RPBE//r2SCAN+rVV10 predicts that the etch step (*Ge)2(*GeH)Ge• + CF4(g) → (*Ge)2(*GeH)GeF + CF3(g) (the dangling bond taking F from CF4) on Ge(100)-(2×1):H with one H per dimer atom (A_cell = 1.28 nm²) (remark: r2SCAN+rVV10 missed its lab check on barriers; semilocal DFT tends to lower or remove radicals' barriers) has an intrinsic activation barrier (referenced to the adsorbed reactants) of 1.19 eV, a transition-state energy minus the sum of the isolated reactant energies of 1.36 eV, a reverse barrier from the adsorbed products of 0.51 eV and an overall barrier height (greatest energy of any state above any preceding one, desorption steps included) of 1.36 eV.
rev-vdW-DF2//r2SCAN+rVV10 gives the reaction Si-H* + Ni(iPr-amd)2 → Si-Ni(iPr-amd)* + HiPr-amd (ligand exchange on a hydrogen-ended surface; iPr-amd = N,N'-diisopropylacetamidinato) on Si(100)-(2×1), with one H on each dimer atom (1.18 nm² cell) (remark: not checked against measurements; a lower path may exist; a spin crossing wasn't calculated; crowded by its periodic images) a transition-state energy relative to the adsorbed state of 1.30 eV, a ΔE‡ measured from the infinitely separated reactants of -0.32 eV and a reverse barrier from the adsorbed products of 1.00 eV.
HSE06-D3(BJ)//r2SCAN+rVV10 with a CCSD(T) cluster correction predicts that the reaction O-InMe2* + H2O2 → O-InMe(OMe)* + H2O (oxidant's insertion; following O-H* + InMe3 → O-InMe2* + CH4; the grafted In is bonded to one O and one OH of the surface) on (101)-oriented alpha-cristobalite SiO2 with a silanol number of 4.9 OH/nm2 (all single silanols) (A_cell = 1.63 nm²) (remark: not checked against measurements; a higher saddle may lie on the way; other bonds change too) has a transition-state energy above the adsorbed reactants of 1.37 eV, an energy of the activated complex with the isolated reactants taken as zero of 0.53 eV and a reverse barrier, transition-state energy minus that of an intermediate of 4.93 eV.
r2SCAN+rVV10 gives the etch step Cl2(g) → 2 Cl (near the surface, with no covalent bond to it), with none of the surface's bonds parted (the first reaction of Cl2 near the C-C dimer bond of (*C)2(*CH)CH) on diamond(100)-(2×1) surface whose dimer atoms each carry one H (1.01 nm² slab cell) (remark: this method missed its lab check on barriers; a spin crossing wasn't calculated; another bond may react more easily; its electronic state is in doubt) a ΔE‡ relative to the adsorbed state of 1.30 eV, a relative energy of the transition state, with the separated reactants as zero of 1.10 eV, a reverse reaction barrier of 0.07 eV and an overall barrier height, max(Ej − Ei) for state j after state i of 1.30 eV.
HSE06-D3(BJ)//r2SCAN+rVV10 gives the etch step (*N)SiF3 + COF2(g) → *N(COF) + SiF4(g) (COF2 breaking the last Si-N back bond; once the site has reacted with 2 HF; the site also has a dative bond) on β-phase Si3N4 (0001) surface functionalized with NH2 at 6.0 groups/nm² and NH at 6.0 groups/nm² (A_cell = 1.50 nm²) (remark: r2SCAN+rVV10 missed its lab check on barriers; a higher saddle may lie on the way; a lower path may exist; other bonds change too; the reference surface relaxed to a lower form; the saddle covers only a later part of the step) an intrinsic activation barrier (referenced to the adsorbed reactants) of 2.66 eV, a transition-state energy minus the sum of the isolated reactant energies of 2.30 eV and an overall barrier height (greatest energy of any state above any preceding one, desorption steps included) of 2.66 eV.
rev-vdW-DF2//r2SCAN+rVV10 predicts that the reaction SiH2* → SiH* + H* (further dissociation; following SiH4 → SiH3* + H* and then SiH3* → SiH2* + H*; the grafted Si is bonded to four W of the surface) on bare W(110) (1.13 nm² cell) (remark: not checked against measurements) has an activation energy of 0.03 eV and an Ea,rev of 0.41 eV.
HSE06-D3(BJ)//r2SCAN+rVV10 gives the reaction AsH3(g) → AsH2* + H* (dissociative adsorption; AsH2 goes to the Ga atom and H to the N atom) at two top atoms that face each other across a trough (bare Ga and bare N) on clean GaN(10-10) (1.32 nm² cell) (remark: r2SCAN+rVV10 missed its lab check on barriers) a transition-state energy relative to the adsorbed state of 0.23 eV, a ΔE‡ measured from the infinitely separated reactants of -0.77 eV and an Ea,rev of 1.44 eV.
HSE06-D3(BJ)//r2SCAN+rVV10 predicts that the etch step H2O2(g) → H2O (near the surface, with no covalent bond to it) + O (on its neighbour Si and a further Si), with the surface's Si-Si parted (the first reaction of H2O2 near the Ge-Si back bond of (*Si)2(*SiH)GeH) on Si0.5Ge0.5(100)-(2×1), with one H on each dimer atom (near the site: one Si atom starts bonded to Si at 2.35, Ge at 2.38, Ge at 2.40, Ge at 2.41 Å, 1.22 nm² cell) (remark: r2SCAN+rVV10 missed its lab check on barriers; another bond may react more easily; one random arrangement of the alloy) has a ΔE‡ relative to the adsorbed state of 1.02 eV, a relative energy of the transition state, with the separated reactants as zero of 0.75 eV, a reverse reaction barrier of 5.66 eV and an overall barrier height, max(Ej − Ei) for state j after state i of 1.02 eV.
RPBE//r2SCAN+rVV10 gives the reaction H2(g) + CH3* → H* + CH4(g) (exchange with a surface group; the molecule's H atom bonds to the surface group's C atom, and the rest of the molecule stays on the surface) at a surface In atom at the trench's edge on otherwise clean InAs(001) with the β2(2×4) reconstruction (H bonded to a neighbouring As, A = 2.96 nm² per cell) (remark: not checked against measurements) a transition-state energy relative to the adsorbed state of 1.52 eV, a ΔE‡ measured from the infinitely separated reactants of 1.58 eV, a reverse barrier from the adsorbed products of 1.52 eV and an overall kinetic barrier for reaction and desorption (largest cumulative climb between any state and a later one) of 1.58 eV.
HSE06-D3(BJ)//r2SCAN+rVV10 predicts that the ligand transfer F* + Zn(C2H5)2 → C2H5* + ZnF(C2H5), which hands C2H5 to a top Al atom (originally bonded to 2 O and 2 F) on fluorinated α-Al2O3(0001), with 10.2 F per nm² (1.37 nm² cell) (remark: r2SCAN+rVV10 missed its lab check on barriers; the starting site has a lower form) has a ΔE‡ relative to the adsorbed state of 0.04 eV, a relative energy of the transition state, with the separated reactants as zero of -0.73 eV and a reverse barrier from the adsorbed products of 0.05 eV.
RPBE//r2SCAN+rVV10 gives the reaction SiH3* + H* → SiH2* + H2(g) (elimination from an adsorbed fragment; the group's H leaves with the other site's H) at the two atoms of one dimer (Si-SiH3 and Si-H) on otherwise H-covered 3C-SiC(001)-2×1 (in-plane supercell area 1.52 nm²) (remark: not checked against measurements) an activation energy of 2.69 eV.
HSE06-D3(BJ)//r2SCAN+rVV10 gives the reaction PH3(g) → PH2* + H* (dissociative adsorption; PH2 goes to the N atom and H to the In atom) at two bonded surface atoms (bare In and bare N) on clean InN(10-10) surface (in-plane supercell area 1.61 nm²) (remark: r2SCAN+rVV10 missed its lab check on barriers) a transition-state energy relative to the adsorbed state of 0.73 eV, a ΔE‡ measured from the infinitely separated reactants of -0.51 eV and an Ea,rev of 1.88 eV.
PBE0-D3(BJ) on r2SCAN+rVV10 geometries predicts that the reaction Ga-O + CH3OH → Ga-OCH3 + H-O of one molecule with one Ga-O bond in amorphous-phase InGaZnO4 (at one 1.91 Å bond between the attacked Ga (bonded to 5 O) and the leaving O (bonded to 2 Ga and 1 In, at 104° and 105° to the bond), selected for its low transition state) (remark: barely checked against measurements; a learned potential made the glass; other bonds change too; probably about 0.2 eV too low, to judge by coupled cluster on molecules; the search is unsure in glasses with a metal; includes the molecule's move from another atom, where it may react more easily) has an ETS − E(lowest state of the molecule beside the bond) of 0.24 eV.
rev-vdW-DF2//r2SCAN+rVV10 gives the ligand transfer O* + TaF5 → O-TaF4* + F*, which hands F to a top Zn atom (originally bonded to 3 O) on bare wurtzite ZnO(10-10) (1.34 nm² cell) (remark: not checked against measurements; a higher saddle may lie on the way; the saddle may be that of another motion) a ΔE‡ relative to the adsorbed state of 0.87 eV, a relative energy of the transition state, with the separated reactants as zero of -1.58 eV and a reverse reaction barrier of 0.01 eV.